Simulation summary

trigonal TaNb₂WC₂ [P3m1, trigonal], P3m1 ordering, 30% unlike pairs | PBE | ΔEf -0.48 eV/atom
cubic Cu₃Bi [Fm3̄m, cubic] | PBE | ΔEf 0.34 eV/atom
hexagonal Ni₂Cu₃Al₃ [P6̄m2, hexagonal] | PBE | ΔEf -0.28 eV/atom
orthorhombic Pb₂HfSnO₆ [Pmm2, orthorhombic] | MACE-MPA-0 (machine-learned potential) | ΔEf -2.13 eV/atom